Simulation summary

Calculations on Ta₆GaAl in P6̄m2 with HSE yield a computed energy gap of 0.0 eV.
Calculations on Au₆In₅ in C2/m with HSEsol yield a computed energy gap of 0.0 eV.
Calculations on anticotunnite lithium oxide with HSE yield a computed energy gap of 7.5 eV. Experiment gives Li2O (Fm-3m) a band gap of 8.0 eV (single crystal).
With GGA-PBEsol, we obtain for FeZnPb₂O₆ in R3 a computed energy gap of 0.0 eV.
Calculations on Ca₂NbBiO₆ in R3 with LDA yield a computed energy gap of 2.7 eV.
Calculations on AgScInAl in Pmmm (-0.75% strain applied along the [010] axis) with SCAN+rVV10 yield a computed energy gap of 0.0 eV.
With GW (G0W0@r²SCAN), we obtain for TlCu₂InCl₆ in R3̄ (-2.25% [112̄0] uniaxial strain, lateral dimensions fixed) a computed energy gap of 2.8 eV.
With rev-vdW-DF2, we obtain for CdGe2O2Cl2 in C2/m (on the lattice of CdSn2O2Cl2) a computed energy gap of 2.4 eV.